First-principles data

perovskite-phase LaScO$_{3}$, (110) film at +2% biaxial strain, space group Pnma by r²SCAN+rVV10 (remark: not checked against measurements) → oxygen character of the valence-band-edge states 0.94, scandium character of the conduction-band-edge states 0.58, lanthanum character of the conduction-band-edge states 0.38
InAs (F-43m) with Ge on 3.7% of the As sites (6.6×10²⁰ cm⁻³), periodic array of neutral dopants, at the undoped r2SCAN+rVV10 lattice, no spin-orbit coupling by LAK on r²SCAN geometries (remark: the same calculation in HSE06 missed its lab check) → increase in the optical gap ΔE$_{g}$,opt (undoped host, rigid bands, equal hole density) 0.382 eV, optical effective mass of the undoped host at the same hole concentration in the rigid-band approximation 0.494 m_e, unscreened intraband plasma energy ħω_p of the dopant-free host with the Fermi level rigidly shifted to the same hole density 1.35 eV
gaseous La(iPr-fmd), name: (N,N'-diisopropylformamidinato)lanthanum by ωB97X-D3(BJ) (remark: a ground state's spin is unsure) → zero-point energy 5.897 eV
breaking of the Si-O bond in a cluster model of SiO$_{2}$, Si(OSiH$_{3}$)$_{2}$(OH)-OSiH$_{3}$, by H$_{3}$PO$_{4}$ with H$_{3}$O⁺ participation in the aqueous phase, 3 further explicit waters, etchant at 1 mol/L, its parts already together, associative path by ωB97M-V/SMD//B3LYP-D4 (remark: this method missed its lab check; the change with temperature is unreliable) → Gibbs free energy barrier at 80 °C (largest rise from the reactants or any preceding minimum) 83.3 kJ mol⁻¹, log₁₀(k$_{TST}$/s⁻¹) per bond (80 °C, [preassociated etchant] = 1 M) 0.5, Gibbs free energy barrier at 160 °C (largest rise from the reactants or any preceding minimum) 101.8 kJ mol⁻¹, log₁₀(k$_{TST}$/s⁻¹) per bond (160 °C, [preassociated etchant] = 1 M) 0.7
monoclinic InGaZnO$_{4}$ (#10), Li$_{Zn}$, with its cations ordered, net spin 1 μB at charge 0 and 0 μB at charge -1 by DD-r²SCAN (remark: from an extrapolated curve; such barriers missed their lab check, and real ones can be far lower) → electron capture barrier from Marcus theory (initial charge state 0) 0.30 eV, classical hole capture barrier at charge -1 from the configuration coordinate diagram 0.00 eV, hole capture barrier from Marcus theory (initial charge state -1) 0.00 eV
NaCl-type SrO–BaO superlattice with (001) orientation, 1 and 1 cation planes in turn, stress-free, space group P4mm, pseudocubic axes a ≤ b by LDA (remark: not checked against measurements; functionals disagree on whether it's polar) → average polar shift of Sr in the a direction 0.000 angstrom, mean polar off-centring of strontium along the b axis 0.000 angstrom, average polar displacement of Sr along c 0.158 angstrom
cleavage of the V–O bond by H$_{2}$O$_{2}$ (O–O bond retained) in water for the VO(OH)$_{2}$-OVO(OH)$_{2}$ cluster model of V$_{2}$O$_{5}$, 3 further explicit waters, etchant at 1 mol/L, a path on which the metal first binds the new group by PBE0-D3(BJ)/SMD//B3LYP-D4 (remark: this method missed its lab check; in ωB97M-V/SMD it lies below a neighboring minimum, so is no barrier from that side; includes the metal's uptake of water; the metal may hold too few waters; forms with a further bridge, which can be much lower, were left out) → Gibbs free energy change from the isolated reactants to the second transition state (hydrogen transfer) at 25 °C 31.1 kJ mol⁻¹
IrCl2⁻ formation by electron attachment to gas-phase IrOCl2 with loss of a neutral oxygen atom by ωB97M-V//ωB97X-D3(BJ) (remark: not checked against measurements) → minimum energy thermochemically required for the reaction at 0 K 0.95 eV
(010) β-Ga$_{2}$O$_{3}$ hydroxylated to 5.8 bridging and 5.8 terminal OH/nm², surface O atom (bonded to 2 Ga, and to Hf of the adsorbate; 1.7 Å below the adsorbate-free surface's top heavy atom) beside the adsorbed product of the step O-H* + Hf(NMe2)4 → O-Hf(NMe2)3* + HNMe2, coverage 0.73 per nm² by r²SCAN ΔSCF on r²SCAN+rVV10 geometries (remark: its lab check passed, but had no case like this; the product may have lower forms) → E$_{B}$(O 1s) (adsorbate-free surface E$_{vac}$ = 0, calibrated to one experimental line) 535.09 eV, O 1s core-level shift with respect to the substrate line -0.65 eV, initial-state contribution to the substrate-referenced oxygen 1s binding-energy shift -0.55 eV, core-hole screening contribution to the O 1s BE shift relative to the substrate signal -0.10 eV
tetragonal (P42/nmc) Hf0.5Zr0.5O2 with Al on 6.25% of the cation sites and Ta on 6.25% of the cation sites, stress-free, one quasi-random Hf14Zr14Al2Ta2O64 cell by r²SCAN+rVV10 (remark: the tetragonal cell is distorted, and is tetragonal only on average) → volume per cation site 33.35 Å3
ferroelectric Pca2_1 ZrO$_{2}$(001) film sandwiched between Hf-terminated HfN(111) electrodes under short-circuit conditions, 8 cation planes thick, rock-salt HfN strained to fit the film, abrupt single-domain model, polarization counted from cubic fluorite by r²SCAN+rVV10 (remark: not checked against measurements; a band edge is near the Fermi level in r2SCAN+rVV10, so carriers may spill into the film) → zero-field P$_{z}$ of the mid-film structure (cubic fluorite reference) 43.6 μC/cm2, dielectric displacement at the film centre 41.6 μC/cm2
tetragonal Zn$_{2}$SnO$_{4}$ (#91), Y$_{Zn}$, on the 4c site with 4 O neighbours at a mean 1.99 Å by r²SCAN → Bader charge of the Y atom in charge state +1 2.23 e
non-crystalline In-Ga oxide of metal composition In:Ga = 1:5, O atom (bonded to 1 In and 2 Ga; 3.76 Å from the defect) at an O vacancy holding two H (charge +2; as one H on metal and a hydroxyl; the missing O was bonded to 3 Ga; nearest metals Ga at 2.0 Å, Ga at 2.2 Å, Ga at 2.6 Å, Ga at 3.2 Å and Ga at 3.4 Å) by r²SCAN (remark: such values missed their lab check; a learned potential made the glass) → ¹⁷O QCC (C_Q) 6.43 MHz, asymmetry η$_{Q}$ of the quadrupole coupling tensor 0.21
surface reaction BH$_{2}$OCH(CH$_{2}$N(CH$_{3}$)$_{2}$)(CH$_{3}$)(ads) → dmap(ads) + BH$_{2}$(ads) on Ni(111), dmap: 1-dimethylamino-2-propoxide by optB88-vdW//rev-vdW-DF2 (remark: the same calculation in rev-vdW-DF2 missed its lab check) → E$_{a}$ from the adsorbed reactant 1.02 eV, transition-state level on the energy profile, with the gas-phase reactant as zero -0.70 eV
formation of Al(N(CH3)2)2I* and TiI3* from Al(N(CH3)2)2* and TiI4* on the Al termination of γ-TiAl(110) by optB88-vdW//rev-vdW-DF2 (remark: this method puts whole depositions too far uphill; an adsorbed state has a lower form, perhaps behind a barrier) → ΔE$_{r}$ (each adsorbed species calculated separately) -1.52 eV
polar orthorhombic (Pca21) Hf0.5Zr0.5O2 with Sc on 6.25% of the cation sites and compensating vacancies on 1.56% of the O sites, (001) film at -2% biaxial strain, one quasi-random Hf15Zr15Sc2O63 cell, single domain, axis 1 the long one and 3 along the polarization as counted from fluorite by r²SCAN+rVV10 (remark: not checked against measurements; functionals disagree widely) → clamped-film piezoelectric coefficient d$_{33}$,f along the film normal -1.66 pm/V